| formula | space group | observed | theory | result |
|---|---|---|---|---|
| hematite (Fe₂O₃) | - | density 5.26 g/cm³ (hematite, specific gravity) | r²SCAN+U | ρ_calc 5.23 g/cm3; energy relative to the most stable decomposition products -110 meV per atom |
| Zn₂MnAs₂ | No. 166 | - | r2SCAN meta-GGA | magnetization M 0.00 μ_B/atom |
| ScSiBi4 | P4/nmm | - | r²SCAN+rVV10 | average volume per atom 28.9 A^3/atom |
| PtSi₂O₆ | No. 5 | - | r2SCAN meta-GGA | average volume per atom 13.5 A^3/atom |
| TaScFeO₅ | No. 4 | - | r²SCAN+U | energy change from FM to the most stable non-FM ordering -1.6 meV per magnetic atom |
| Ir₂BaO₆ | No. 162 | - | r2SCAN meta-GGA | max. atomic moment 0.40 μ_B; magnetisation μ0M 0.00 T; energy change from FM to the most stable non-FM ordering -13 meV per magnetic atom |
| GeMoO4 | P-1 | - | r2SCAN meta-GGA | average volume per atom 10.2 A^3/atom |
| HfZnSi2 | C2/m | - | r2SCAN meta-GGA | magnetization M 0.00 μ_B/atom |